K2Rb4OTe2 (#139) by MS0 → alloy formation enthalpy from the Fm-3m parent compounds Rb6OTe2 and K6OTe2 3.288 meV per atom